With r2SCAN molecular dynamics, we obtain for one impact of a neutral 15 eV Ar atom on initially bare Si(100), with buckled dimers (p(2×2)), after adding 10.2 Cl per nm² (incident along the normal, on a line that passes 1.55 Å from Cl 0.7 Å below the top and 1.81 Å from Cl 1.9 Å below the top, slab at 0 K, depths below the host's highest atom, negative above it) (remark: the total energy wasn't well conserved; one trajectory, not a mean) an E_kin of the slab at 597.7 fs of 3.18 eV and an E_kin of the slab at 639.7 fs of 3.19 eV.

With r2SCAN molecular dynamics, we obtain for one impact of a neutral 25 eV Ar atom on fluorinated monoclinic HfO2(-111), with 18.3 F per nm², after adding 6.1 HF per nm² (incidence ⊥ surface, H 1.12 Å off the incident axis at depth 2.2 Å, O 0.58 Å off it at depth 2.9 Å, slab T = 0 K, depth from the top host atom (+ below, − above)) (remark: the total energy wasn't well conserved; one trajectory, not a mean) an E_kin of the slab at 1.2 fs of 0.00 eV, an E_kin of the slab at 7.1 fs of 0.00 eV, an E_kin of the slab at 13 fs of 0.00 eV, an E_kin of the slab at 18.9 fs of 0.00 eV, an E_kin of the slab at 24.9 fs of 0.01 eV and an E_kin of the slab at 30.8 fs of 0.01 eV.